We ran r²SCAN on a (110)-oriented surface of orthorhombic OsSi2 (Cmce) and found that its vacuum work function is 4.92 eV.

When rhombohedral Hf4CrN5 (R-3m) is calculated with r²SCAN, the shear modulus is 167 GPa and the elastic modulus (E) is 415 GPa.

When a (210)-oriented surface of tetragonal ordered Cd0.8Zn0.2Te (I-4) is calculated with r²SCAN, the surface energy σ is 0.28 J m⁻².

When rhombohedral Ti4C3Bi (R-3m) is calculated with r²SCAN (remark: the magnetic order is undecided), the magnetization M is 0.10 μB per atom.